Computed values

compound	symmetry	functional	mean atomic volume [A^3/atom]
CdInS₂Cl	No. 156	rev-vdW-DF2	24.7
LaSbF6	Cm	PBE0	14.4
Sc2NiSi2	Immm	PBE	16.3
CsPbBr₂Cl	No. 123	r²SCAN+rVV10	39.0